B2GP-PLYP-D3(BJ)//ωB97X-D3(BJ) predicts that the gas-phase dissociation SbH2(NEt2) → SbH2 + NEt2 (remark: not checked against measurements) has an energy required to break the bond at T = 0 K of 2.02 eV.
PBE0-D3(BJ)//ωB97X-D3(BJ) gives Pt(CO)2·THF(g) → Pt(CO)2(g) + THF(g) (thf: tetrahydrofuran) (remark: not checked against measurements) an energy required to break the bond at T = 0 K of 0.31 eV.
B2GP-PLYP-D3(BJ)//ωB97X-D3(BJ) gives the gas-phase dissociation Fe(dmbd)(CO)3 → Fe(CO)3 + dmbd (dmbd: 2,3-dimethylbutadiene) (remark: not checked against measurements; the double hybrid and the other functionals disagree; spin-contaminated) an energy required to break the bond at T = 0 K of 3.80 eV.
r2SCAN-D4//ωB97X-D3(BJ) predicts that the gas-phase dissociation Cr(C6H6)(CO)3 → Cr(CO)3 + C6H6 (remark: not checked against measurements; the double hybrid and the other functionals disagree; a ground state's spin is unsure) has an energy required to break the bond at T = 0 K of 3.13 eV.
CCSD(T)//ωB97X-D3(BJ) gives the gas-phase dissociation GaCl3(NCMe) → GaCl3 + MeCN (NCMe: acetonitrile) (remark: not checked against measurements) an energy required to break the bond at T = 0 K of 0.93 eV.
PBE0-D3(BJ)//ωB97X-D3(BJ) gives the gas-phase dissociation MnCp(C2Me2)(CO) → MnCp(C2Me2) + CO (C2Me2: 2-butyne) (remark: not checked against measurements; a ground state's spin is unsure) an energy required to break the bond at T = 0 K of 0.44 eV.
CCSD(T)//ωB97X-D3(BJ) predicts that the gas-phase dissociation Mo(NtBu)F → MoF + NtBu (remark: not checked against measurements; some of this molecule's thresholds have a large triples correction) has an energy required to break the bond at T = 0 K of 5.15 eV.
PBE0-D3(BJ)//ωB97X-D3(BJ) gives the gas-phase dissociation Hf(GeH3)(NMe2)3 → Hf(GeH3)(NMe2)2 + NMe2 (remark: not checked against measurements) an energy required to break the bond at T = 0 K of 4.23 eV.
CCSD(T)//ωB97X-D3(BJ) predicts that the vapor-phase elimination of atomic F from ZrF4(PH3) to give ZrF3(PH3) (remark: not checked against measurements) has an energy required to break the bond at T = 0 K of 6.79 eV.
CCSD(T)//ωB97X-D3(BJ) gives the gas-phase dissociation YCl2(NEtMe) → YCl(NEtMe) + Cl (remark: not checked against measurements) an energy required to break the bond at T = 0 K of 5.35 eV.
r2SCAN-D4//ωB97X-D3(BJ) gives the gas-phase dissociation CoCp(CO)(py) → Co(CO)(py) + Cp (py: pyridine) (remark: not checked against measurements; a ground state's spin is unsure) an energy required to break the bond at T = 0 K of 2.65 eV.
CCSD(T)//ωB97X-D3(BJ) predicts that gas-phase Mn(NH2)(CO)3 fragmentation yielding Mn(CO)3 and NH2 (remark: not checked against measurements; some of this molecule's thresholds have a large triples correction; spin-contaminated) has an energy required to break the bond at T = 0 K of 3.83 eV.
CCSD(T)//ωB97X-D3(BJ) gives the gas-phase dissociation CuCp(C2H4) → Cu(C2H4) + Cp (remark: not checked against measurements) an energy required to break the bond at T = 0 K of 4.29 eV.
r2SCAN-D4//ωB97X-D3(BJ) predicts that the gas-phase dissociation TaF4(NiPr2) → TaF3(NiPr2) + F (remark: not checked against measurements) has an energy required to break the bond at T = 0 K of 6.09 eV.
CCSD(T)//ωB97X-D3(BJ) predicts that the vapor-phase elimination of atomic F from Ta(SiH3)F4 to give Ta(SiH3)F3 (remark: not checked against measurements) has an energy required to break the bond at T = 0 K of 6.02 eV.
r2SCAN-D4//ωB97X-D3(BJ) gives the gas-phase dissociation MnCp(CO)(PH3) → MnCp(CO) + PH3 (remark: not checked against measurements; a ground state's spin is unsure) an energy required to break the bond at T = 0 K of 1.03 eV.
PBE0-D3(BJ)//ωB97X-D3(BJ) gives the gas-phase dissociation Co(CO)(NO)(PMe3) → Co(CO)(NO) + PMe3 (remark: not checked against measurements) an energy required to break the bond at T = 0 K of 1.67 eV.
PBE0-D3(BJ)//ωB97X-D3(BJ) gives the gas-phase dissociation Sc(tBu)Cl2 → Sc(tBu)Cl + Cl (remark: not checked against measurements) an energy required to break the bond at T = 0 K of 5.30 eV.
PBE0-D3(BJ)//ωB97X-D3(BJ) gives the gas-phase dissociation V(OH)(OEt)3 → V(OEt)3 + OH (remark: not checked against measurements) an energy required to break the bond at T = 0 K of 3.87 eV.
PBE0-D3(BJ)//ωB97X-D3(BJ) predicts that the gas-phase dissociation MgCp(vinyl) → Mg(vinyl) + Cp (remark: not checked against measurements) has an energy required to break the bond at T = 0 K of 3.49 eV.
ωB97M-V//ωB97X-D3(BJ) gives the gas-phase dissociation Co(vtms)(CO)2(NO) → Co(vtms)(CO)(NO) + CO (vtms: vinyltrimethylsilane) (remark: not checked against measurements; spin-contaminated) an energy required to break the bond at T = 0 K of 0.81 eV.
CCSD(T)//ωB97X-D3(BJ) predicts that the gas-phase dissociation Co(EtCp)H → Co(EtCp) + H (remark: not checked against measurements) has an energy required to break the bond at T = 0 K of 2.99 eV.
CCSD(T)//ωB97X-D3(BJ) gives the gas-phase dissociation MoCpCl(CO) → MoCl(CO) + Cp (remark: not checked against measurements; some of this molecule's thresholds have a large triples correction) an energy required to break the bond at T = 0 K of 3.97 eV.
r2SCAN-D4//ωB97X-D3(BJ) gives the gas-phase dissociation Pd(MeCp)(allyl) → Pd(allyl) + MeCp (remark: not checked against measurements) an energy required to break the bond at T = 0 K of 3.17 eV.